DFT results

crystal	space group	expt.	method	result
Y4ZnInAl2	R-3m	-	r2SCAN	free-carrier plasma energy without interband screening 3.33 eV; smallest principal value of unscreened ħω_p 3.11 eV; lowest plasmon excitation energy 13.01 eV; localised surface plasmon Q factor (−ε_1/ε_2) for 633 nm light 0.04; solar absorptance of an opaque sample 43 %; fraction of daylight transmitted by a 10-nm-thick film 18 %
Nb₃Se₅Cl₇	P2₁/m	band gap 1.49 eV (monoclinic, 300 K)	r2SCAN	bandgap (r2SCAN, SOC not included) 1.25 eV